First-principles data

1. HfZrO4 (space group Pc), Ta on Hf's site, polar orthorhombic phase, Hf and Zr in alternate (001) planes, charge 0, spin 1/2, about C1 symmetry, nucleus: Zr with 7 O at 2.04 to 2.26 Å, 3.92 Å from the atom with the most spin: DD-PBE0 on HSE06 geometries (remark: not checked against measurements) quadrupole interaction constant eQV_zz/h for zirconium-91 17.2 MHz
2. m-zirconia, Ca atom occupying a Zr lattice site next to a F atom occupying an O lattice site (CaZr–FO), charge 0, spin 1/2, on the O site with 3 Zr at a mean 2.09 Å, about C1 symmetry, nucleus: Zr with 7 O at 2.04 to 2.35 Å, 2.06 Å from the atom with the most spin: DD-PBE0 on HSE06 geometries (remark: this charge is never the stable one) quadrupole interaction constant eQV_zz/h for zirconium-91 25.4 MHz, spin density integrated over the atom's Voronoi cell -0.017 electrons